Calculated properties

Task: estimate the DFT-r2SCAN result for WPdPt14 (space group P4/mmm, No. 123).
Answer: plasma frequency 4.53 eV, root mean square (RMS) electron velocity on the Fermi surface 3.01 ×10⁵ m/s, resistivity–mean free path product (ρλ) 8.22 ×10⁻¹⁶ Ω m², lowest plasma frequency ω_p 4.03 eV, maximum plasma frequency 4.77 eV and product of resistivity and electron mean free path along the most favourable axis 7.79 ×10⁻¹⁶ Ω m²